Calculations on a sheet of Mo1 Re1 Se6 Ta1 with r2SCAN+D3(BJ) yield a CBM depth below vacuum of 4.19 eV.
Calculations on neutral interstitial silver in monoclinic Ag8 La1 Zn4 [C2/m, No. 12] (simulation box of 26 atoms) with DFT-r2SCAN yield a maximum host-atom displacement of 2.299 angstrom.
With MACE-MPA-0 (machine-learned potential), we obtain for an indium substitutional on lead (site 1 of 4) in monoclinic Pb7 S5 Se2 [C2/m, No. 12] (1 out of 21) an energy of substitution of 0.42 eV.
Calculations on a neutral zirconium antisite on the barium site in cubic Ba2 O6 Ti1 Zr1 [Fm3̄m, No. 225] (30-atom simulation cell, with respect to the elemental phases) with r2SCAN+D3(BJ)-ATM yield a defect formation enthalpy ΔHf of 3.36 eV.
With HSE06+D3, we obtain for orthorhombic As1 Sb1 Te3 [Pnma, No. 62] a theoretical min. direct gap of 0.877 eV.
With HSE06+D3(BJ), we obtain for a neutral tellurium vacancy (next to 2 Ga) in triclinic Bi1 Ga1 Sb2 Te6 [P1, No. 1] (simulation box of 30 atoms) a theoretical largest eigenvalue gap in the neighborhood of the Fermi level of 0.432 eV and a theoretical energy gap between occupied and unoccupied states of 0.432 eV.
Calculations on orthorhombic Te5 V1 [Cmcm, No. 63] with PBEsol+DMFT yield a maximum dynamically screened moment of a d shell in the paramagnetic state of 1.448 Bohr magnetons and a maximum equal-time d-shell moment of 2.167 Bohr magnetons.
With DFT-PBEsol, we obtain for the (110) surface of TaNb2Mn3 [P4/mmm] (6.4 Å film) a mean density of states in a window of roughly ±0.2 eV centred on EF of 1.047 states/eV per atom, a DOS spin polarization near EF of -39.49 % and a largest single-site spin moment (m_max) of 1.699 Bohr magnetons.
With PET-OMat-S (machine-learned potential), we obtain for the (110) surface of CsRb4Br5 [I4/mmm] (13.9 Å film) a surface energy of 0.08 J/m².
With DFT-HSE06, we obtain for an arsenic substitutional on sulfur in orthorhombic Rb3 S2 Se2 Ta1 [Fmm2, No. 42] (As doping level: 25%) a cell parameter a of 10.51 angstrom, a b of 12.88 angstrom, a c of 8.578 angstrom, a d_avg (doped site to nearest atom) of 2.453 angstrom and a volume change per atom of 2.165 %.
Calculations on monoclinic Bi1 In3 S1 Se1 Te4 [Cm, No. 8] with rVV10 yield a mean density of states in a window of roughly ±0.4 eV centred on EF of 0.404 states/eV per atom and an energy of mixing ΔE_mix (reference states: In₄SSeTe₄ and Bi₄SSeTe₄, both in space group Cm) of 2.932 meV per atom.
With DFT-r2SCAN, we obtain for a sheet of Mo1 Nb1 S6 V1 a cell parameter a of 3.242 angstrom, a b of 16.81 angstrom and a vertical distance between the top and bottom atoms of 3.139 angstrom.
Calculations on the (11-20) surface of RuAgCu2 [P3m1] (4.0 Å film) with DFT-PBEsol yield an avg. NN distance rNN of 2.459 angstrom, a geometric slab thickness excluding atomic radii of 2.915 angstrom and a shortest interatomic distance of 2.271 angstrom.
Calculations on a neutral Ti vacancy in ZrTiSn [P31m] (27-atom cell) with DFT-r2SCAN yield a mean density of states in a window of roughly ±0.4 eV centred on EF of 0.838 states/eV per atom.
Calculations on the (001) surface of UPt [Cmcm] (9.9 Å film) with PBEsol+SOC yield a magnetic moment of 0.52 Bohr magnetons per atom.
Calculations on BaOsRhP2 [I-4m2] with HSEsol yield a mean density of states in a window of roughly ±0.4 eV centred on EF of 0.296 states/eV per atom.